Calculations on the band of the antisymmetric C-H stretch of CH2 bonded to two C (one mode per cell) at the reacting site after the step Ru(chd)(CO)3 → Ru(chd)(CO)2* + CO (chd = 1,3-cyclohexadiene) on (101) surface of α-cristobalite SiO₂ with 4.9 Q³ silanols/nm² (computational cell 1.6 nm² in area) with GGA-PBEsol (remark: such values missed their lab check in r2SCAN+rVV10; the product may have lower forms) yield a harmonic wavenumber of 3001 cm-1.